Calculated properties

compound	space group	system	method	density of states within about 0.2 eV of the Fermi level [states/eV per atom]	energy relative to the unstrained cell [meV/atom]	uniaxial stress, positive in tension [GPa]
Hf2VMo2	R-3m	+1.2% uniaxial strain along [11-20]	hybrid DFT (HSE06)	0.723	0.866	1.340